HSE gives a V<sub>Cr</sub><sup>×</sup> center (site 2 of 2) in tetragonal ordered Sr<sub>0.5</sub>Ca<sub>0.5</sub>CrO<sub>4</sub> (I-4m2, No. 119) (cell size N<sub>atoms</sub> = 36) an average outward displacement of the defect's nearest neighbors of -0.367 Å and a largest displacement magnitude among host-lattice atoms of 0.374 Å.
r²SCAN gives a P<sub>As</sub><sup>×</sup> center in monoclinic ordered NbAs<sub>0.25</sub>P<sub>0.75</sub> (Pc, No. 7) (cell size N<sub>atoms</sub> = 32) an average outward displacement of the defect's nearest neighbors of -0.041 Å and a largest displacement magnitude among host-lattice atoms of 0.043 Å.
r²SCAN predicts that a V<sub>N</sub><sup>×</sup> center (next to 3 Ge and 1 Si) in cubic ordered Sn<sub>0.5</sub>Ge<sub>2</sub>Si<sub>0.5</sub>N<sub>4</sub> (F-43m, No. 216) (cell size N<sub>atoms</sub> = 28) has an average outward displacement of the defect's nearest neighbors of 0.040 Å and a largest displacement magnitude among host-lattice atoms of 0.088 Å.
r²SCAN predicts that an Ag<sub>Pd</sub><sup>×</sup> center (site 1 of 4) in monoclinic Ag1 Pd8 Zn2 (C2/m, No. 12) (cell size N<sub>atoms</sub> = 33) has an average outward displacement of the defect's nearest neighbors of 0.020 Å and a largest displacement magnitude among host-lattice atoms of 0.064 Å.
r²SCAN predicts that a V<sub>H</sub><sup>×</sup> center in tetragonal F1 H2 K2 Rb1 (I4/mmm, No. 139) (cell size N<sub>atoms</sub> = 30) has an average outward displacement of the defect's nearest neighbors of 0.081 Å and a largest displacement magnitude among host-lattice atoms of 0.090 Å.
GGA-PBEsol predicts that a V<sub>Cl</sub><sup>×</sup> center in cubic rubidium manganese trichloride (cell size N<sub>atoms</sub> = 40) has an average outward displacement of the defect's nearest neighbors of 0.116 Å and a largest displacement magnitude among host-lattice atoms of 0.174 Å.
r²SCAN gives a neutral Sr vacancy in SrZn3Ga2 (P6/mmm) (36-atom cell) an average outward displacement of the defect's nearest neighbors of -0.011 Å and a largest displacement magnitude among host-lattice atoms of 0.416 Å.
r²SCAN gives a V<sub>Ge</sub><sup>×</sup> center in orthorhombic Ag1 Ge1 Rh1 S4 (Imma, No. 74) (cell size N<sub>atoms</sub> = 28) an average outward displacement of the defect's nearest neighbors of 0.050 Å and a largest displacement magnitude among host-lattice atoms of 0.205 Å.
r²SCAN predicts that a V<sub>C</sub><sup>×</sup> center (next to 3 Nb and 3 Ti) in rhombohedral C5 Nb2 Ti2 W1 (R3m, No. 160) (cell size N<sub>atoms</sub> = 40) has an average outward displacement of the defect's nearest neighbors of 0.079 Å and a largest displacement magnitude among host-lattice atoms of 0.131 Å.
GGA-PBEsol gives a Mg<sub>Rh</sub><sup>×</sup> center in monoclinic Mg6 Pt1 Rh1 (C2/m, No. 12) (cell size N<sub>atoms</sub> = 32) an average outward displacement of the defect's nearest neighbors of 0.164 Å and a largest displacement magnitude among host-lattice atoms of 0.172 Å.
r²SCAN predicts that an Au<sub>Al</sub><sup>×</sup> center in trigonal Al3 Au1 Pt2 Zr3 (P31m, No. 157) (cell size N<sub>atoms</sub> = 54) has an average outward displacement of the defect's nearest neighbors of 0.163 Å and a largest displacement magnitude among host-lattice atoms of 0.182 Å.
r²SCAN gives a neutral Pd-on-Ni antisite (4-fold site) in La2PdNi3As4 (P-4m2) (30-atom cell) an average outward displacement of the defect's nearest neighbors of 0.124 Å and a largest displacement magnitude among host-lattice atoms of 0.129 Å.
r²SCAN gives a V<sub>Sb</sub><sup>×</sup> center in tetragonal ordered GaP<sub>0.2</sub>As<sub>0.4</sub>Sb<sub>0.4</sub> (I-4m2, No. 119) (cell size N<sub>atoms</sub> = 30) an average outward displacement of the defect's nearest neighbors of -0.275 Å and a largest displacement magnitude among host-lattice atoms of 0.631 Å.
r²SCAN gives a V<sub>La</sub><sup>×</sup> center (site 3 of 3) in rhombohedral La5 Sb8 Y3 (R-3m, No. 166) (cell size N<sub>atoms</sub> = 32) an average outward displacement of the defect's nearest neighbors of 0.040 Å and a largest displacement magnitude among host-lattice atoms of 0.071 Å.
r²SCAN gives a V<sub>Mg</sub><sup>×</sup> center in Cu3Au-type MgPt<sub>3</sub> (cell size N<sub>atoms</sub> = 32) an average outward displacement of the defect's nearest neighbors of -0.043 Å and a largest displacement magnitude among host-lattice atoms of 0.043 Å.
r²SCAN gives a V<sub>Zr</sub><sup>×</sup> center (site 2 of 4) in rhombohedral B1 Zr2 (R3m, No. 160) (cell size N<sub>atoms</sub> = 24) an average outward displacement of the defect's nearest neighbors of -0.018 Å and a largest displacement magnitude among host-lattice atoms of 0.084 Å.
r²SCAN gives a V<sub>I</sub><sup>×</sup> center (site 1 of 2) in rhombohedral I6 In1 Sr2 Tl1 (R3, No. 146) (cell size N<sub>atoms</sub> = 30) an average outward displacement of the defect's nearest neighbors of -0.441 Å and a largest displacement magnitude among host-lattice atoms of 1.283 Å.
r²SCAN predicts that a neutral S vacancy (site 2 of 3) in Cd2Zn4S3Se3 (Pm) (24-atom cell) has an average outward displacement of the defect's nearest neighbors of -0.125 Å and a largest displacement magnitude among host-lattice atoms of 1.128 Å.
GGA-PBEsol gives a Pd<sub>V</sub><sup>×</sup> center (next to 8 Pd and 4 V) in monoclinic Pd7 V5 (C2/m, No. 12) (cell size N<sub>atoms</sub> = 36) an average outward displacement of the defect's nearest neighbors of 0.033 Å and a largest displacement magnitude among host-lattice atoms of 0.063 Å.
r²SCAN gives a Ni<sub>Ti</sub><sup>×</sup> center in tetragonal Ni1 Ti2 (I4/mcm, No. 140) (cell size N<sub>atoms</sub> = 24) an average outward displacement of the defect's nearest neighbors of -0.033 Å and a largest displacement magnitude among host-lattice atoms of 0.204 Å.
r²SCAN predicts that a Cu<sub>Mg</sub><sup>×</sup> center in trigonal Au2 Cu1 Mg3 Y3 (P31m, No. 157) (cell size N<sub>atoms</sub> = 27) has an average outward displacement of the defect's nearest neighbors of -0.067 Å and a largest displacement magnitude among host-lattice atoms of 0.157 Å.
HSE gives an In<sub>Al</sub><sup>×</sup> center (site 1 of 2) in orthorhombic ordered Sc<sub>0.4</sub>In<sub>0.2</sub>Al<sub>0.4</sub>N (Imm2, No. 44) (cell size N<sub>atoms</sub> = 50) an average outward displacement of the defect's nearest neighbors of 0.124 Å and a largest displacement magnitude among host-lattice atoms of 0.139 Å.
HSE predicts that a V<sub>Se</sub><sup>×</sup> center (next to 3 Ba, 1 Pb and 2 Sr) in monoclinic Ba2 Pb1 Se4 Sr1 (P2/m, No. 10) (cell size N<sub>atoms</sub> = 32) has an average outward displacement of the defect's nearest neighbors of -0.037 Å and a largest displacement magnitude among host-lattice atoms of 0.448 Å.
r²SCAN gives a Sc<sub>Al</sub><sup>×</sup> center in monoclinic ordered Sc<sub>0.5</sub>Ga<sub>0.25</sub>Al<sub>0.25</sub>N (Pm, No. 6) (cell size N<sub>atoms</sub> = 32) an average outward displacement of the defect's nearest neighbors of 0.152 Å and a largest displacement magnitude among host-lattice atoms of 0.172 Å.
r²SCAN predicts that a V<sub>Nb</sub><sup>×</sup> center (next to 6 Mo, 6 Nb and 2 W) in monoclinic Mo5 Nb5 W2 (C2/m, No. 12) (cell size N<sub>atoms</sub> = 36) has an average outward displacement of the defect's nearest neighbors of -0.036 Å and a largest displacement magnitude among host-lattice atoms of 0.122 Å.
r²SCAN gives a neutral Ti vacancy in Y2TiNbSi2 (P-4m2) (24-atom cell) an average outward displacement of the defect's nearest neighbors of -0.004 Å and a largest displacement magnitude among host-lattice atoms of 0.078 Å.
r²SCAN gives a Ta<sub>Fe</sub><sup>×</sup> center in cubic Fe1 Ta3 (Pm-3n, No. 223) (cell size N<sub>atoms</sub> = 32) an average outward displacement of the defect's nearest neighbors of 0.050 Å and a largest displacement magnitude among host-lattice atoms of 0.050 Å.
r²SCAN gives a neutral B vacancy in Cr3B2 (P4/mbm) (30-atom cell) (remark: doubtful: the result may have an error that comes from the set-up or the analysis) an average outward displacement of the defect's nearest neighbors of -0.019 Å.
r²SCAN gives a Nb<sub>Hf</sub><sup>×</sup> center (next to 2 C and 4 N) in tetragonal C1 Hf2 N3 Nb2 (P4/mmm, No. 123) (cell size N<sub>atoms</sub> = 32) an average outward displacement of the defect's nearest neighbors of 0.018 Å and a largest displacement magnitude among host-lattice atoms of 0.048 Å.
r²SCAN predicts that an Al<sub>Ge</sub><sup>×</sup> center in hexagonal Al3 Ca3 Ge2 Zn1 (P-62m, No. 189) (cell size N<sub>atoms</sub> = 27) has an average outward displacement of the defect's nearest neighbors of 0.016 Å and a largest displacement magnitude among host-lattice atoms of 0.047 Å.
r²SCAN predicts that an As<sub>Sc</sub><sup>×</sup> center (next to 3 As and 3 S) in triclinic As3 S2 Sb1 Sc6 (P-1, No. 2) (cell size N<sub>atoms</sub> = 36) has an average outward displacement of the defect's nearest neighbors of 0.090 Å and a largest displacement magnitude among host-lattice atoms of 0.157 Å.
r²SCAN gives a Nb<sub>Ta</sub><sup>×</sup> center in cubic ordered KTa<sub>0.75</sub>Nb<sub>0.25</sub>O<sub>3</sub> (Im-3m, No. 229) (cell size N<sub>atoms</sub> = 40) an average outward displacement of the defect's nearest neighbors of 0.002 Å and a largest displacement magnitude among host-lattice atoms of 0.003 Å.